DFT results

extra Ga atom at an interstitial site near the amorphous HfO2/amorphous InGaZn4O7 interface, 1.0 Å into the amorphous InGaZn4O7 from interface 2, bonded to 5 O at charge +3 | DFT-HSE06 (remark: one site in one model; shallow levels aren't counted; includes a wider rearrangement of the stack; the defect moves or rebonds away from this site) | thermodynamically stable charge state for all Fermi levels in the gap of amorphous InGaZn4O7 3 e
In replacing Al near the interface of an amorphous Al2O3 layer on amorphous InGaZn4O7, 1.7 Å deep in the a-Al2O3 layer measured from interface 2, bonded to 5 O | DFT-HSE06 (remark: one site in one model; shallow levels aren't counted) | thermodynamically stable charge state for all Fermi levels in the gap of amorphous InGaZn4O7 0.00 e